SnCsSb (P3m1), Se substitutional on Sb, 1 of 9 replaced / HSE (remark: doubtful: it includes the strain energy of another functional's geometry) / energy of substitution -0.02 eV
SnZn2SiP4 (C2) / HSE / theoretical density 4.002 g/cm3 / average nearest-neighbor distance 2.322 Å / average distance d_avg from Sn to the 4 nearest atoms 2.498 Å / average distance d_avg from Si to the 4 nearest atoms 2.259 Å